{"formula": "Na2SeO3", "sg": "P321", "case": "+1.5% biaxial strain in the (0001) plane", "xc": "LDA", "electron effective mass m* [mₑ]": 1.14}
{"formula": "GaTlZnO4", "sg": "R3m", "xc": "PBEsol", "remark": "doubtful: the gap is so narrow that the bands may be inverted", "electron effective mass m* [mₑ]": 0.10}
{"formula": "rock-salt AgBr", "sg": "Fm-3m", "case": "-1% biaxial strain in the (111) plane", "xc": "PW91", "electron effective mass m* [mₑ]": 0.19, "experimental value": "unstrained AgBr (Fm-3m): electron mass = 0.29 m_e (polaron)"}
{"formula": "ZrTiO4", "sg": "P-4m2", "xc": "PBE", "remark": "doubtful", "electron effective mass m* [mₑ]": 1.09}
{"formula": "PtTe2", "case": "sheet, +1.5% uniaxial strain along a shortest lattice vector", "xc": "PBE", "remark": "doubtful", "electron effective mass m* [mₑ]": 0.21}
{"formula": "zinc-blende CdTe", "sg": "F-43m", "xc": "PBEsol", "electron effective mass m* [mₑ]": 0.06, "experimental value": "electron mass = 0.11 m_e (zincblende, 300 K)"}
{"formula": "Y2GeSiO7", "sg": "Cm", "xc": "r2SCAN", "electron effective mass m* [mₑ]": 0.48}
{"formula": "Al3ScB2N6", "sg": "P3m1", "xc": "PBE", "electron effective mass m* [mₑ]": 2.54}
{"formula": "Ga2PAs", "sg": "Pm", "xc": "PBE", "electron effective mass m* [mₑ]": 0.05}
{"formula": "Ga5In3Se8", "case": "atomically thin sheet, -2% biaxial strain in its plane", "xc": "LDA", "electron effective mass m* [mₑ]": 0.17}
{"formula": "Zn7MgO8", "sg": "Pm", "case": "-1.5% uniaxial strain along [001], other dimensions held", "xc": "PBEsol", "electron effective mass m* [mₑ]": 0.16}
{"formula": "K3CsCl4", "sg": "R-3m", "case": "-0.8% uniaxial strain along [11-20]", "xc": "PBE+D3(BJ)", "electron effective mass m* [mₑ]": 0.44}
{"formula": "InGaSe2", "case": "sheet", "xc": "LDA", "electron effective mass m* [mₑ]": 0.15}
{"formula": "Ga5AlN6", "sg": "R3", "xc": "PBEsol", "electron effective mass m* [mₑ]": 0.20}
{"formula": "W4Se5Te3", "sg": "P3m1", "case": "-1% uniaxial strain along [1-100]", "xc": "LDA", "remark": "doubtful", "electron effective mass m* [mₑ]": 0.43}
{"formula": "SnGeSb4Te8", "case": "sheet, +2% uniaxial strain along a shortest lattice vector, other dimensions held", "xc": "rev-vdW-DF2", "electron effective mass m* [mₑ]": 0.10}